First-principles data

formula & symmetry & method & cell volume per atom [Å3/atom] \\
\hline
Ca$_2$AgGa & Fm$\bar{3}$m & rev-vdW-DF2 & 24.4 \\
Na$_3$Ag$_3$Sb$_2$ & R$\bar{3}$m & PET-OMat-S (machine-learned potential) & 26.4 \\